DFT results

| Crystal | Symmetry | System | Theory | Result |
|---|---|---|---|---|
| monoclinic Er₂CoPa₄O₁₄ | C2/m, #12 | - | r2SCAN+U | ρ 9.76 g cm⁻³ |
| rhombohedral In₆ReO₁₂ | R-3, #148 | - | r2SCAN meta-GGA | computed energy band gap 0.4 eV |
| triclinic Lu₃TaNb₂O₁₂ | P1, #1 | NSP calculation | r2SCAN+rVV10 | formation energy from the elements -3.4 eV atom⁻¹ |
| hexagonal ReIr₃ | P6₃/mmc, #194 | - | GGA-PBE | computed energy band gap 0.0 eV |
| LaRh3Be2 | P6/mmm | - | r2SCAN meta-GGA | volume per atom 15 Å³ per atom |
| monoclinic Rb₂SeS₄ | C2/m, #12 | - | GW (G₀W₀@r2SCAN) | computed energy band gap 2.8 eV |
| monoclinic K₂NaCuCl₆ | P2₁/c, #14 | - | r2SCAN+rVV10 | net magnetic moment μ 0.0 μ_B/atom |
| monoclinic Sb₄O₅Br₂ | P2₁/c, #14 | - | r2SCAN+rVV10 | ρ 5.34 g cm⁻³; E_hull (compound itself excluded from the hull) -9 meV per atom; cohesive energy E_c 3.88 eV atom⁻¹ |